wurtzite LiCl by LDA → hole effective mass mh* harmonically averaged over directions 1.263 mₑ
Sc6InN7 (space group R-3m, rhombohedral) by optB88-vdW → hole effective mass mh* harmonically averaged over directions 0.394 mₑ
wurtzite BN by WC → hole effective mass mh* harmonically averaged over directions 0.697 mₑ
WO3 (space group Cmcm, orthorhombic), +2.4% biaxial strain in (010), no Poisson relaxation by PBE (remark: doubtful) → hole effective mass mh* harmonically averaged over directions 1.786 mₑ
In2AlPAs2 (space group Cm, monoclinic) by PBEsol → hole effective mass mh* harmonically averaged over directions 0.081 mₑ
MgZn4O5 (space group I-4m2, tetragonal) by WC → hole effective mass mh* harmonically averaged over directions 0.633 mₑ
GaInO3 (space group R3c) by mBJ (remark: doubtful) → hole effective mass mh* harmonically averaged over directions 1.899 mₑ
vacancy-ordered double perovskite Cs2HfI6 by r2SCAN (remark: doubtful) → hole effective mass mh* harmonically averaged over directions 0.936 mₑ
W3MoSe8 (space group Pmm2, orthorhombic) by rev-vdW-DF2 → hole effective mass mh* harmonically averaged over directions 0.936 mₑ
AlPO4 (space group I-4, tetragonal), ε_biax = -2.25% in the (001) plane by PBEsol (remark: doubtful) → hole effective mass mh* harmonically averaged over directions 5.417 mₑ
In2GaAlO6 (space group P-6m2, hexagonal) by PBE+D4 (remark: doubtful) → hole effective mass mh* harmonically averaged over directions 1.934 mₑ
Ag2S (space group Pn-3m) by WC → hole effective mass mh* harmonically averaged over directions 0.624 mₑ; vs measured: Ag2S (α, monoclinic, P21/c): hole mass 7.8 m_e (density-of-states)
LaLuAl2O6 (space group R3) by PBE (remark: doubtful) → hole effective mass mh* harmonically averaged over directions 1.642 mₑ
Mo2S3Se (space group P3m1, trigonal) by PBE+D3(BJ) → hole effective mass mh* harmonically averaged over directions 0.783 mₑ
Hf3ZrO8 (space group I-42m, tetragonal) by LDA (remark: doubtful) → hole effective mass mh* harmonically averaged over directions 1.271 mₑ
α-PbO by optB88-vdW → hole effective mass mh* harmonically averaged over directions 3.625 mₑ, G_Hill 10.47 GPa, E_VRH 28.01 GPa, second-order elastic constant C11 61.20 GPa, second-order elastic constant C12 60.53 GPa